Simulation summary

crystal	system	theory	remark	result
AlN(0001) with a 3:4 ratio of adsorbed F to top-layer Al	surface Al atom (bonded to 3 N and F; 1.8 Å below the adsorbate-free surface's top heavy atom; one of 2 alike) beside reacted HBr (split into Br (on Al) and H (on F)), at a coverage of 1.00/nm²	r2SCAN ΔSCF on r2SCAN+rVV10 geometries	its lab check passed, but had no case like this; the slab has an unscreened polarization field; the slab's own field lowers the top's lines by roughly 0.55 eV against the substrate's; other products may be lower	core-level Al 2p3/2 binding-energy shift (relative to the substrate's own line) 0.96 eV; initial-state part of the Al 2p3/2 shift (relative to the substrate's own line) 0.68 eV
clean α-Al₂O₃(0001)	surface Al atom (bonded to 3 O, and to Cl of the adsorbate; 0.5 Å above the adsorbate-free surface's top heavy atom) beside the adsorbed product of the step BCl3 → BCl2* + Cl*, at a coverage of 0.73/nm²	PBEsol ΔSCF on r2SCAN+rVV10 geometries	its lab check passed, but had no case like this; the product may have lower forms	core-level Al 2p3/2 binding-energy shift (relative to the substrate's own line) -0.50 eV